Calculated properties

With TASK, we obtain for an O vacancy near the interface of orthorhombic Hf₀.₅Zr₀.₅O₂(100) on amorphous SiO₂ (3.0 Å into the orthorhombic Hf₀.₅Zr₀.₅O₂ layer from interface 1, coordinated by 2 Hf plus 2 Zr) (remark: one site in one model; a nearby site is lower; a lower state of another sort isn't counted; the same calculation in HSE06 missed its lab check) a defect charge transition energy (+2/+1) above the valence band edge of orthorhombic Hf₀.₅Zr₀.₅O₂ of 3.50 eV.